Computed values

We ran r2SCAN on HSE06 geometries on lithium replacing gallium adjacent to oxygen replacing nitrogen in wurtzite GaN (charge 0, spin 1/2, about Cs symmetry, nucleus: Ga with 4 N at 1.92 to 1.96 Å, 1.94 Å from the atom with the most spin, mean of 2 alike) (remark: the isotropic part lacks core polarization; in a test radical the isotropic part was over 25% off the all-electron value) and found that its isotropic hf interaction constant a of ⁶⁹Ga is -91.6 MHz and its ⁶⁹Ga anisotropic hyperfine parameter b (A∥ = a + 2b) is 1.15 MHz.